Crystal  System  Functional  Remark  Defect formation energy [eV]
TaOI2  V_I[0] (site 1 of 2) in a sheet, supercell size: 32 atoms, reference: pure elements  LDA  doubtful: it includes the strain energy of another functional's geometry  3.32